Calculated properties

[r2SCAN+U] CoNi4MgO8 [P-1]: NN Co–O separation = 1.86 angstrom, NN Ni–O separation = 1.87 angstrom, NN Mg–O separation = 2.07 angstrom
[r2SCAN+rVV10] PuU3Tl3Te8 [R-3m]: E_f = -0.9 eV/atom
[r²SCAN] InPd2La2 [Immm]: E_f = -0.9 eV/atom
[r2SCAN+rVV10] InPd3Sr2Sb4 [P-4m2]: DOS at the Fermi level (SOC included) = 0.34 per eV per atom
[r²SCAN] Al4Pt2Fe [R-3m]: orbital-resolved DOS at E_F for Fe 3d (eV⁻¹ per Fe atom) = 0.55, orbital-resolved DOS at E_F for Pt 5d (eV⁻¹ per Pt atom) = 0.10, orbital-resolved DOS at E_F for Al 3p (eV⁻¹ per Al atom) = 0.14
[r2SCAN + spin-orbit coupling] NaLiZnS2 [P3m1]: VB spin splitting = 0.00 meV, conduction-band spin splitting = 0.00 meV
[r2SCAN+U] NiAc2PbO6 [C2/m]: modulus of the Ni atomic spin moment with SO coupling = 1.67 μ_B
[r²SCAN] Ti4FeCu [P4/mmm]: optical dielectric constant (real part, 633 nm) = 4.4, imaginary part of the relative permittivity at 633 nm = 32
[r2SCAN+rVV10] C17H14CuN3S [P-1]: rigidity modulus = 6.9 GPa, elastic modulus (E) = 18.0 GPa, ν = 0.30, ρ = 1.69 g cm⁻³, bulk modulus under hydrostatic loading = 13.0 GPa, universal anisotropy factor A_U = 1.8
[HSE] MnPS3 [C2/m]: theoretical direct band gap = 3.00 eV; vs lab value: band gap = 3.0 eV (monoclinic)
[r2SCAN+rVV10] CeP2S6 [P42/m]: electron mass parallel to the c-axis = 21 m0
[r²SCAN] Ca7Tl3N2 [Cmmm]: E_f = -0.8 eV/atom
[r2SCAN shifted to the HSE06 gap] Ce2Cs2O5 [C2/m]: long-wavelength limit of the optical refractive index n_∞ = 1.85, clamped-ion dielectric permittivity ε(∞) = 3.41, index of refraction n for 589 nm light = 1.90, birefringence in the long-wavelength limit = 0.075, Δn at 589 nm = 0.081, Abbe's number = 19
[r²SCAN] Th4PdPt3 [Pmm2]: bulk resistivity times mean free path along the axis where the product is largest = 19.4 ×10⁻¹⁶ Ω m²
[r2SCAN+rVV10] HfAg4Se4 [I-42m]: average volume of silver atoms by Bader partitioning = 23.3 Å³, average volume of hafnium atoms by Bader partitioning = 14.7 Å³, average volume of selenium atoms by Bader partitioning = 30.2 Å³
[r²SCAN] ZnRuTi2 [P4/mmm]: Drude plasma frequency = 2.86 eV, rms band velocity at the Fermi level = 3.79 ×10⁵ m/s, ρ_0 × λ = 23.7 ×10⁻¹⁶ Ω m², lowest Drude plasma frequency = 2.72 eV, largest principal plasma frequency = 3.12 eV, ρ_0λ along the best axis = 19.6 ×10⁻¹⁶ Ω m²
[r2SCAN+U] Mn3Mg2O8 [C2/m]: 3d-projected electron count per Mn site in the occupied bands = 4.8, occupied Mn 3d band centre relative to the VBM = -3.75 eV, 2p-projected electron count per O site in the occupied bands = 5.1, occupied O 2p band centre relative to the VBM = -2.71 eV
[r²SCAN] ZrIrPtCu [Pmmm]: C_abs/V of a small sphere in water (400–700 nm) = 7.2 μm²/μm³, C_abs/V of a small sphere in water (700–1350 nm) = 2.0 μm²/μm³
[r²SCAN] Ca3BN3 [P4/mmm]: 2p-projected electron count per B site in the occupied bands = 1.5, occupied B 2p band centre relative to the VBM = -5.21 eV, 2p-projected electron count per N site in the occupied bands = 4.6, occupied N 2p band centre relative to the VBM = -3.19 eV
[r²SCAN] Zn5Ni2Y [Immm]: R at λ = 450 nm = 57 %, R at λ = 550 nm = 57 %, R at λ = 633 nm = 67 %, R at λ = 650 nm = 69 %
[r2SCAN+rVV10] Li2HgGeSe4 [I-42m]: E_f = -0.7 eV/atom
[r2SCAN+rVV10 shifted to the HSE06 gap] AuAgBaSe2 [Cmme]: long-wavelength limit of the optical refractive index n_∞ = 2.86, clamped-ion dielectric permittivity ε(∞) = 8.16, index of refraction n for 589 nm light = 3.34, birefringence in the long-wavelength limit = 0.350, Δn at 589 nm = 0.778, photon energy hν at the 1 per micron onset of direct absorption = 1.90 eV
[r2SCAN+U] W2MgBa3O9 [C2]: average volume per atom = 14 A^3/atom
[r²SCAN] In4Pt2Y5 [Pbam]: NN Y–Pt separation = 2.83 angstrom, NN Pt–In separation = 2.93 angstrom, NN Y–In separation = 3.21 angstrom